When the (11-20) facet of Mn2SbBi [P-6m2] (thickness t = 4.2 Å) is calculated with DFT-PBE, the ⟨d_NN⟩ is 2.679 Å, the extent of the slab's atomic coordinates along the surface normal is 2.974 Å and the shortest nearest-neighbor distance is 2.653 Å.
When a lead substitutional on lithium in LiAuO (lithium gold oxide) [I4/mmm] (Pb doping level: 8.33%) is calculated with DFT (LDA), the calculated largest energy gap near the Fermi level is 0.649 eV and the calculated energy of the lowest unoccupied state relative to the highest occupied state is 0.000 eV.